LiNa5S6 (Amm2), at a pressure of 2 GPa; r²SCAN; volume 20.2 Å³/atom
Pt2NiCu3 (P-3m1); MACE-MPA-0 (machine-learned potential); volume 13.4 Å³/atom